Calculated properties

According to r²SCAN+rVV10, Be2Rb2O3 in Immm has a formation energy of -2.27 eV per atom.
According to r²SCAN+rVV10, WO2F in P4/mmm (ISPIN = 1) has a formation energy of -2.35 eV per atom.
At the PBEsol level, Nb2ScB4C in R-3m shows a formation energy of -0.85 eV per atom.
According to r2SCAN, BeTa2 in I4/mcm has a formation energy of -0.19 eV per atom.
At the r2SCAN level, OsCaSi in P4/nmm shows a formation energy of -0.54 eV per atom.
At the r2SCAN level, Ir6GeP2 in Immm shows a formation energy of -0.34 eV per atom.
At the r2SCAN level, barium hexafluorohafnate in R-3 shows a formation energy of -4.16 eV per atom.
At the r2SCAN level, NiTi4H5 in Cmc21 shows a formation energy of -0.45 eV per atom.
At the r²SCAN+rVV10 level, CsZrF5 in P4/m shows a formation energy of -3.80 eV per atom.
According to r2SCAN, sodium disulphide in Cmce has a formation energy of -0.96 eV per atom. In the lab, Na2S2 (P-62m) shows a formation enthalpy of -397 kJ/mol (298 K).
According to r2SCAN, TlLu2C in P63/mmc has a formation energy of -0.56 eV per atom.
According to r²SCAN+rVV10, Be2RaCl6 in C2 has a formation energy of -2.13 eV per atom.
At the r2SCAN level, HfO in Pm-3m shows a formation energy of -2.60 eV per atom.
According to r²SCAN+rVV10, PdNaCsP2 in C2/m has a formation energy of -0.55 eV per atom.
According to r²SCAN+rVV10, TaSeI in P63mc has a formation energy of -0.64 eV per atom.
At the r2SCAN level, BaBO3H in P21/c shows a formation energy of -2.52 eV per atom.
According to r2SCAN, Pb2Cs2Si4O11 in P-1 has a formation energy of -2.53 eV per atom.
According to PBEsol, SnRh2Li in Fm-3m has a formation energy of -0.55 eV per atom.
At the r2SCAN level, 1T'-tantalum(IV) telluride shows a formation energy of -0.42 eV per atom.
According to r2SCAN, AlNb6Te in F4132 has a formation energy of -0.26 eV per atom.
At the r2SCAN level, Nb4LaKO12 in Pm shows a formation energy of -3.03 eV per atom.
At the r2SCAN level, SrKSb in F-43m shows a formation energy of -0.92 eV per atom.
According to PBEsol, α-PbMgNa2 has a formation energy of -0.16 eV per atom.
According to r²SCAN+rVV10, IrLa2I2 in P-3m1 has a formation energy of -1.32 eV per atom.